According to DFT (r2SCAN), monoclinic Al6AgCuNi4 (C2/m, No. 12) has an average distance between Cu and its 14 nearest neighbours of 2.725 Å and an average distance between Ag and its 14 nearest neighbours of 2.735 Å.
According to PET-OMAD-S (machine-learned potential), rhombohedral ordered Mg0.4Cd0.4Zn0.2Te (R3m, No. 160) has a ΔHf of -0.6 eV atom⁻¹.